Calculated properties

Q: What does r2SCAN meta-GGA give for Ge on Y's site next to a vacancy of O in cubic Y2O3 in Ia-3 (charge -1, on the Y site with 6 O at 2.25 to 2.33 Å) (remark: such values missed their lab check, which had only other elements)?
A: The initial-state Y 3d binding-energy shift from the perfect crystal (one atom 3.0 Å from the defect's centre) is 0.02 eV, the initial-state Y 3d binding-energy shift from the perfect crystal (one atom 3.1 Å from the defect's centre, the lower in value of 2 sorts there) is -0.14 eV, the initial-state Y 3d binding-energy shift from the perfect crystal (one atom 3.1 Å from the defect's centre, the higher in value of 2 sorts there) is -0.06 eV, the initial-state Y 3d binding-energy shift from the perfect crystal (one atom 3.6 Å from the defect's centre) is -0.25 eV, the initial-state Y 3d binding-energy shift from the perfect crystal (one atom 3.7 Å from the defect's centre) is -0.19 eV and the initial-state Y 3d binding-energy shift from the perfect crystal (one atom 4.1 Å from the defect's centre) is -0.63 eV.